Simulation summary

At the GGA-PBEsol level, eta2-AlCu (C2/m) shows a density of states within about 0.2 eV of the Fermi level of 0.210 states/eV per atom.